Computed values

1. a-SiO2 slab with 4.1 surface OH per nm², reaction O-H* + Ru(EtCp)2 → O-Ru(EtCp)* + EtCpH (Ru(EtCp)2 = bis(ethylcyclopentadienyl)ruthenium) at a full inhibitor layer of CF3COOH (bound by CF3COOH + OH* → C2O2F3* + H2O; 3.4 per nm²), less one molecule per cell,, 1.45 nm² cell, gas at 10 Pa: transition-state theory on r²SCAN+rVV10 (remark: not checked against measurements; one patch of a glass that a learned potential made; the separated products may be too high; the slab has a lower form; with estimated vibrations) Arrhenius activation energy of desorption of the gaseous product (250 °C) 0.92 eV, log10 of the prefactor of desorption of the gaseous product in s⁻¹ (250 °C) 17.7, log10 of the rate constant of desorption of the gaseous product in s⁻¹ (250 °C) 8.9
2. a-Si3N4 with 4.3 NH2/nm² and 4.3 NH/nm², reaction Mo(cht)(CO)3 → Mo(cht)(CO)2* + CO (Mo(cht)(CO)3 = tricarbonyl(cycloheptatriene)molybdenum) at a full inhibitor layer of butanal (bound by butanal → C4H8O*; 0.9 per nm²), 1.16 nm² cell, gas at 10 Pa: transition-state theory on rev-vdW-DF2//r²SCAN+rVV10 (remark: not checked against measurements; its edge-sharing tetrahedra may be unusually reactive; one patch of a glass that a learned potential made; the slab has a lower form; with estimated vibrations) Arrhenius activation energy of desorption of the gaseous product (250 °C) 0.12 eV, log10 of the rate constant of desorption of the gaseous product in s⁻¹ (250 °C) 12.5
3. a-HfO2 slab with 6.7 surface OH per nm², reaction [C6H6N]* + HfCp2Cl2 → Cl* + [C6H6N]Hf(C5H5)2Cl (HfCp2Cl2 = dichlorobis(cyclopentadienyl)hafnium) at a full inhibitor layer of aniline (bound by aniline + OH* → C6H6N* + H2O; 4.2 per nm²), less one molecule per cell,, 1.19 nm² cell, gas at 10 Pa: transition-state theory on ωB97M-V//r²SCAN+rVV10 (remark: not checked against measurements; one patch of a glass that a learned potential made; with estimated vibrations) Arrhenius activation energy of desorption of the gaseous product (250 °C) 1.39 eV, log10 of the rate constant of desorption of the gaseous product in s⁻¹ (250 °C) 4.5
4. a-Al2O3 slab with 7.2 surface OH per nm², reaction O-H* + RuCp2 → O-Ru(C5H5)* + CpH (RuCp2 = bis(cyclopentadienyl)ruthenium), 1.11 nm² cell, gas at 10 Pa: transition-state theory on optB88-vdW//r²SCAN+rVV10 (remark: not checked against measurements; one patch of a glass that a learned potential made; the slab has a lower form) Arrhenius activation energy of desorption of the gaseous product (250 °C) 0.85 eV, log10 of the rate constant of desorption of the gaseous product in s⁻¹ (250 °C) 10.4